Computed values

Compound, System, Theory, Remark, Result
interstitial oxygen close to the interface between Al2SiO5 and GaN(0001), "1.3 Å into the GaN from interface 2, the N face, (000-1), of GaN against Al2SiO5, bonded to 4 Ga at charge +2, bonded to 3 Ga at charge -2", DFT-r2SCAN, one site in one model; a metastable level in HSE06; includes a wider rearrangement of the stack; the same calculation in HSE06 missed its lab check, 0/-1 trap level above the GaN valence band edge 2.04 eV; -1/-2 trap level above the GaN valence band edge 1.88 eV
interstitial hydrogen near the interfaces of SiO2 with the two polar faces of GaN, "depth 4.8 Å in GaN from interface 2 (N-polar (000-1) GaN/SiO2), q = +1: bonded to 1 N, q = -1: bonded to 3 Ga", DFT-r2SCAN, one site in one model; a metastable level in HSE06; the same calculation in HSE06 missed its lab check, 0/-1 trap level above the GaN valence band edge 1.45 eV